PET-OMat-S (machine-learned potential) run on titanium nickel silicide Ti3Ni4Si4 in Immm, orthorhombic finished: G_H = 90.91 GPa, VRH Young's modulus = 230.3 GPa, Voigt-Reuss-Hill Poisson ratio ν_VRH = 0.267, longitudinal sound speed in the polycrystalline material = 7.090 km/s, transverse acoustic velocity v_T in polycrystalline form = 3.997 km/s, Debye temperature from elastic wave velocities = 562.7 K
HISS run on Zr2N2O in I4/mmm, (100) surface, 12.0 Å film finished: calculated band gap E_g = 3.70 eV
DFT-PBEsol run on La4In3 intermetallic in R-3, rhombohedral (remark: without LO-TO splitting) finished: highest Γ-point phonon frequency = 135 cm^-1
hybrid DFT (HSE06) run on potassium titanium chloride K3TiCl6 in R-3, rhombohedral finished: cell parameter a = 7.691 Å, length of lattice vector c = 17.67 Å, calculated density = 2.079 g cm⁻³, mean distance to the closest neighbouring atom = 2.651 Å, average distance between K and its 6 nearest neighbours = 3.184 Å